Computed values

[HSE06 on r²SCAN+rVV10 geometries] an NbOI2-type monolayer of NbOBr2, at +2% biaxial strain, relaxed from a polar start (remark: not checked against measurements): 2D polarization (in-plane) = 179 pC/m, mean effective charge of a metal cation over its polar off-centre shift = 8.8 e
[HSE06 on r²SCAN+rVV10 geometries] single layer of SnS-type GeS, biaxial strain of +1%, optimized from a polar starting geometry (remark: not checked against measurements): 2D polarization (in-plane) = 539 pC/m, mean effective charge of a metal cation over its polar off-centre shift = 3.9 e
[HSE06 on r²SCAN+rVV10 geometries] an SnS-type monolayer of SnTe, at +2% strain along the armchair axis with the other axis held, relaxed from a polar start (remark: not checked against measurements): 2D polarization (in-plane) = 263 pC/m, mean effective charge of a metal cation over its polar off-centre shift = 6.0 e
[HSE06 on r²SCAN+rVV10 geometries] single-layer NbOI2 sheet with the NbOI2-type lattice, structure relaxed starting from a polar configuration (remark: not checked against measurements): 2D polarization (in-plane) = 111 pC/m, mean effective charge of a metal cation over its polar off-centre shift = 9.4 e